Simulation summary

Calculations on Ba2ScTaO6 (P4/mmm) with GGA-PBEsol (remark: without LO-TO splitting) yield a highest phonon wavenumber at q = 0 (without LO–TO splitting) of 786 cm-1. Calculations on HfSe2 (R-3m) (under 1 GPa) with r2SCAN+D3(BJ) yield a relative change in volume ΔV/V_0 of -3.024 %. With GGA-PBEsol, we obtain for Li2GeSe2Te (Imm2) ((001)-plane biaxial strain: +1.5%) (remark: without LO-TO splitting) a highest phonon wavenumber at q = 0 (without LO–TO splitting) of 367 cm-1. With GGA-PBEsol, we obtain for In6AlN7 (I-4m2) (remark: doubtful: two programs disagree under PBEsol) a formation energy from the elements of -0.17 eV atom⁻¹.